DFT results

(001)-oriented cubic PdNi4S8 surface in F-43m, thickness t = 9.4 Å by DFT-r2SCAN -> calculated band gap 0.0 eV
tetragonal LaPt2SnP in P4/nmm by DFT-HSE06 -> calculated band gap 0.0 eV
(100)-oriented tetragonal RhPt2Zn surface in I4/mmm, thickness t = 3.8 Å by HSEsol -> calculated band gap 0.0 eV
orthorhombic Bi3Te4 in Cmmm by MVS -> calculated band gap 0.0 eV
(100)-oriented tetragonal Sc4Ge2O surface in I4/mmm, thickness t = 6.2 Å by DFT-PBEsol -> calculated band gap 0.0 eV
Mg4GaSn5 in P4/mmm, (110) surface, 4.7 Å film by DFT-PBEsol -> calculated band gap 0.0 eV
Ca4BiSb3O14 in C2/m by DFT-PBEsol -> calculated band gap 1.1 eV
(100)-oriented tetragonal BeCN2 surface in I-4m2, thickness t = 11.8 Å by DFT-HSE06 -> calculated band gap 5.3 eV
Bi2InS4I in C2/m, (010) surface, 3.9 Å film by DFT-r2SCAN -> calculated band gap 2.5 eV
RbSrCl3 in Pnma, (001) surface, 15.2 Å film by DFT-r2SCAN -> calculated band gap 5.5 eV
Fe2CoNi3 in Cmmm, (010) surface, 10.4 Å film by DFT-HSE06 -> calculated band gap 0.0 eV
(11-20)-oriented hexagonal CaLaPd4Ge2 surface in P-6m2, thickness t = 8.7 Å by DFT-PBEsol -> calculated band gap 0.0 eV